formula	case	functional	remark	breaking Rh-C bond distance at the TS [Å]	d(C–O) at the transition state for the incipient bond [Å]	imaginary frequency of the transition state (magnitude, rigid slab) [cm^-1]	net Bader charge of the adsorbate at the transition state [e]	zero-point energy contribution to the forward activation barrier [eV]
the reaction Rh(acac)(CO)2* + O* → Rh(acac)(CO)* + CO2* on Rh(211) precovered with 7.9 O per nm²	1.78 nm² cell, acac: acetylacetonate	rev-vdW-DF2	the barrier may be too high, as the path starts above the reactants' lowest state; the layer rearranges into a higher form than its reference, and a lower one may exist; the barrier may be too low, as DFT didn't follow the whole path; DFT didn't follow the whole path	1.95	1.79	430	-0.52	-0.08